O vacancy with added N near the amorphous SiO2/amorphous InGaZnO4 interface (model 2), 6.6 Å into the amorphous InGaZnO4 from interface 1 by HSE06 (remark: one site in one model; a metastable level; the glass itself may hold the carrier; includes a wider rearrangement of the stack; an unsure charge correction; this method missed its lab check) => thermodynamic charge-state transition energy (+4/+3) measured from the valence band top of amorphous InGaZnO4 2.36 eV